| Crystal | System | Theory | Remark | Density of states within about 0.2 eV of the Fermi level [states/eV per atom] |
|---|---|---|---|---|
| PdAu | slab model of the (11-20) surface, t<sub>film</sub> ≈ 7 Å, surface ∥ parent {110}_cubic | DFT-PBE | doubtful | 0.735 |